Calculations on the reaction CH2CHCH2O* → CH2CHCH2* + O* on Rh(111) with optB88-vdW//rev-vdW-DF2 (remark: not checked against measurements) yield a reaction energy (each species adsorbed separately) of -0.72 eV.
Calculations on the reaction AlH2(acac)* → AlH2* + acac* on Al-terminated RuAl(100) (acac: acetylacetonate) with optB88-vdW//rev-vdW-DF2 (remark: this method puts whole depositions too far uphill) yield a reaction energy (each species adsorbed separately) of 1.04 eV.
Calculations on the surface reaction SiHF* → SiH* + F* on the Si-terminated MnP-type RhSi(011) surface (axes b < a < c) with r²SCAN+rVV10//rev-vdW-DF2 (remark: not checked against measurements) yield a reaction energy (each species adsorbed separately) of -0.03 eV.
Calculations on CH₃F* dissociation to CH₃* + F* at the (211) surface of iridium with r²SCAN+rVV10//rev-vdW-DF2 (remark: not checked against measurements) yield a reaction energy (each species adsorbed separately) of -1.62 eV.